r²SCAN+rVV10 with HSE06 band edges gives a H_i center in alpha-TiNI (assuming phase equilibrium with the bulk decomposition products) a formation energy with the Fermi level at midgap of 0.45 eV. r²SCAN with HSE06 band edges gives an Er-for-C substitution in 4H-carborundum (2a site at x = 0, y = 0, z = 0.19, growth conditions giving the lowest defect formation energy) (remark: further charges may be stable) a formation energy with the Fermi level at midgap of 10.28 eV. r²SCAN with HSE06 band edges gives a H_i center in ordered Mg0.25Zn0.75S (I-42m) a (+/−) defect level above the top of the valence band of 2.25 eV and a (+/−) defect level below the bottom of the conduction band of 1.37 eV. DFT (r2SCAN) predicts that the BaMg2Si2O7 (11-2) surface (C2/c) (Ba-terminated, with BaO and 4 O beneath, from the bulk band edges) has an EA of 0.88 eV. hybrid DFT (HSE06) gives the ordered ZnSe0.25S0.75 (110) surface (P-43m) (Zn2S2-terminated, with Zn2SeS beneath, from the bulk band edges) an ionization potential (IP) of 6.57 eV. hybrid DFT (HSE06) gives V on Al's site in kyanite (Al2SiO5) (P-1) (site 2i at 0.45 0.7 0.7) a free-to-bound emission linewidth at 300 K (hole capture in charge state -1) of 0.79 eV. hybrid DFT (HSE06) gives C on N's site in CaSiN2 (Pbca) (site 8c at 0.15 0.72 0.04) a (+/0) defect level above the top of the valence band of 1.06 eV, a donor ionization energy (+/0) of 3.69 eV, an acceptor ionization energy (0/−) of 1.71 eV and a (0/−) defect level below the bottom of the conduction band of 3.03 eV. DFT (r2SCAN) predicts that the La4As2O3S6 (100) surface (Iba2) (terminated by As (out of AsS), with S, S, S (out of AsS) and La beneath) has an offset of the empty surface band minimum below the bulk CBM of 0.83 eV and a mean in-plane tensile surface stress of 0.7 N/m. DFT (r2SCAN) predicts that a neutral Vac_Sc center in Lu3ScO6 (R-3) (under Sc-rich growth conditions, 3a site at x = 0, y = 0, z = 0) has a formation energy of 14.31 eV. r²SCAN with HSE06 band edges gives an O_i center in InGaO3 II a zero-phonon line for electron capture in charge state +1 of 2.14 eV and a lattice relaxation energy for electron capture by the +1 charge state of 1.62 eV. r²SCAN with HSE06 band edges predicts that a vanadium substitutional on Zn in CdZnGe2P4 (I-4) (remark: further charges may be stable) has an emission FWHM at 300 K for electron capture in charge state +1 of 0.24 eV. r²SCAN+rVV10 with HSE06 band edges gives a Vac_W center in ordered W0.5Mo0.5S2 (P-3m1) a zero-phonon line energy E_ZPL for capture of a hole by the defect with charge -2 of 0.70 eV, a relaxation energy E_rel (hole capture, initial charge -2) of 0.08 eV, a mean phonon energy ħω for hole capture at q = -2 of 26 meV, a lower bound to the Huang-Rhys S factor for hole capture at a centre in charge state -2 of 3.1, a classical barrier ΔEb for non-radiative hole capture in the -2 charge state of 1.20 eV and an emission maximum assuming radiative hole capture by a center of charge -2 of 0.62 eV. r²SCAN+rVV10 gives InAsSe (Pnma) a theoretical Eg of 0.91 eV. r²SCAN+rVV10 with HSE06 band edges predicts that Te vacancy in Sn2TeSe6 (C2/m) (in the growth that favours it most) has a formation energy (charge +2, Fermi level at VBM) of 1.54 eV, a formation energy (charge +1, Fermi level at VBM) of 1.52 eV, a formation energy (charge 0, Fermi level at VBM) of 1.44 eV, a formation energy (charge -2, Fermi level at VBM) of 2.78 eV and a formation energy (charge -3, Fermi level at VBM) of 4.00 eV. r²SCAN with HSE06 band edges predicts that a Zn_Cu center in cuprite (Cu2O) (at the chemical potential limit most favorable to the defect) (remark: further charges may be stable) has a formation energy with the Fermi level at midgap of 1.73 eV. r²SCAN+rVV10 with HSE06 band edges predicts that a Vac_S center in Cs3AsS4 (Pnma) (Wyckoff 4c, x = 0.21, y = 0.25, z = 0.75) (remark: further charges may be stable; From another starting structure this defect rearranged the whole cell, so a lower form exists, its energies are upper limits, and its levels may be wrong) has a (2+/+) defect level above the top of the valence band of 0.19 eV, a (2+/+) defect level below the bottom of the conduction band of 3.28 eV, a (+/0) defect level above the top of the valence band of 0.97 eV and a donor ionization energy (+/0) of 2.50 eV. DFT (r2SCAN) gives a neutral Mg vacancy in MgScZr2N4 (Imma) (Mg-rich) a formation energy of 2.39 eV. DFT (r2SCAN) predicts that a random substitutional alloy of BexV1−xTe (x = 0.933) (F-43m) has an average magnitude of the local V spin moment (atomic spheres) of 2.46 μ_B. DFT (r2SCAN) gives La14MgIn (P4/mmm) a volume of 35.5 Å³ per atom. r²SCAN with HSE06 band edges predicts that a H_i center in PbUO2(SeO3)2 (Pmc2_1) (at the chemical potential limit most favorable to the defect) has a formation energy (charge +1, Fermi level at VBM) of -1.10 eV, a formation energy (charge 0, Fermi level at VBM) of 0.79 eV and a formation energy (charge -1, Fermi level at VBM) of 4.58 eV. DFT (r2SCAN) gives the GaAl(BO3)2 (10-14) surface (R-3) (terminated by 2 O, with GaAlB2O2 beneath) a surface energy of 0.97 J/m2. r²SCAN+rVV10 predicts that Ca2AtCl3 (C2/m) has an E_form of -2.46 eV per atom. DFT (r2SCAN) gives the Ta5Al3C (0001) surface (P6_3/mcm) (Ta2C-terminated, with Ta3Al3 beneath and, on the other side, Ta3Al3-terminated, with Ta2C beneath) an average surface energy of 2.87 J/m2 and a mean direction-averaged surface stress (tensile positive) of 1.0 N/m. hybrid DFT (HSE06) predicts that a P_O center in monoclinic ZrO2 (Wyckoff position 4e at (0.43, 0.17, 0.66)) (remark: further charges may be stable) has a (3+/+) defect level above the top of the valence band of 3.01 eV, a (3+/+) defect level below the bottom of the conduction band of 2.25 eV, a (+/−) defect level above the top of the valence band of 3.52 eV and a (+/−) defect level below the bottom of the conduction band of 1.73 eV. DFT (r2SCAN) predicts that the LaNbO4 (001) surface (I4_1/a) (terminated by 2 O, with LaNb beneath) has a surface energy of 0.81 J/m2. DD-RSH-CAM gives a N_O center in BaSbO2Cl (Cmcm) (remark: further charges may be stable) an acceptor ionization energy (0/−) of 2.08 eV and a (0/−) defect level below the bottom of the conduction band of 3.00 eV. hybrid DFT (HSE06) gives the MoSeS (0001) surface (P-6m2) (Se-terminated, with Mo beneath, from the bulk band edges) an ionization potential (IP) of 5.52 eV. r²SCAN+rVV10 predicts that the CuIn2AsTe2 (100) surface (I-4m2) (CuIn2AsTe2-terminated, with CuIn2AsTe2 beneath) has a shift of the outer Te atoms toward the vacuum, relative to the slab midplane of 0.27 angstrom, a shift of the outer Cu atoms toward the vacuum, relative to the slab midplane of -0.47 angstrom and a shift of the outer As atoms toward the vacuum, relative to the slab midplane of 0.22 angstrom. r²SCAN with HSE06 band edges gives a Vac_Mg center in MgZn2S3 (Imm2) an emission FWHM at 300 K for electron capture in charge state -1 of 0.40 eV. HSE06 on a learned potential's paths predicts that diffusion of interstitial O in Cs2UO4 (I4/mmm) (path: the easiest) has a migration energy ΔEm of 1.76 eV. DFT (r2SCAN) predicts that the (10-10) surface of BaBPO5 (P3121) (ending in half a plane of O over half a plane of O and BaP) has a surface energy of 0.55 J/m2. r²SCAN+rVV10 with HSE06 band edges predicts that a Vac_Al center in ordered Ga0.875Al0.125Sb (F-43m) (remark: further charges may be stable) has an acceptor ionization energy (0/−) of 0.02 eV, a (0/−) defect level below the bottom of the conduction band of 0.91 eV, a (−/2−) defect level above the top of the valence band of 0.08 eV, a (−/2−) defect level below the bottom of the conduction band of 0.85 eV, a (2−/3−) defect level above the top of the valence band of 0.17 eV and a (2−/3−) defect level below the bottom of the conduction band of 0.76 eV.